Calculations on an O atom (bonded to 3 In and 1 Zn; 3.31 Å from the defect) at an O vacancy (charge +2; the missing O was bonded to 2 In and 1 Zn; nearest metals In at 1.9 Å, In at 2.3 Å, Zn at 2.4 Å, Ga at 3.4 Å and Ga at 3.5 Å) in amorphous InGaZnO4 with LAK on r2SCAN geometries (remark: such values missed their lab check; a learned potential made the glass; includes a lasting rearrangement of the glass) yield a quadrupole coupling C_Q of ¹⁷O of -0.74 MHz.